Computed values

Mo(110) slab with a p(2×1) array of O adatoms in threefold-coordinated hollows (½ monolayer), intact adsorbed Hf(OMe)4, 0.89 nm⁻² coverage; r2SCAN on r2SCAN+rVV10 geometries; Φ_(surface+adsorbate) 4.25 eV
H-covered Ru(0001) (θ = 1 ML, fcc sites), reacted CF2 (turned into CHF2 (with H from the slab, on Ru)), 0.99 nm⁻² coverage; r2SCAN on r2SCAN+rVV10 geometries (remark: other products may be lower); Φ_(surface+adsorbate) 5.24 eV